Calculated properties

crystal & symmetry & system & method & result \\
\hline
Ag$_{2}$BaGeSSe$_{3}$ & Cm, No. 8 & - & GGA-PBEsol & formation energy per atom -0.71 eV atom⁻¹ \\
PtRh$_{5}$TaTi & Pmm2, No. 25 & - & r²SCAN & elastic Debye temperature θ$_{D}$ 459.3 K \\
GaGeMg$_{4}$Pt$_{2}$ & P-6m2, No. 187 & - & MACE-MPA-0 (machine-learned potential) & bulk modulus B$_{0}$ 88 GPa \\
Fe$_{2}$MnPdPt$_{2}$ & P4mm, No. 99 & at the lattice parameters of MnFe$_{2}$PdNi$_{2}$ & HSEsol & electronic density of states near the Fermi level (within about 0.2 eV) 0.296 states/eV per atom; spin polarization around the Fermi energy -46.04 %; highest spin moment of any atom 4.175 μ_B \\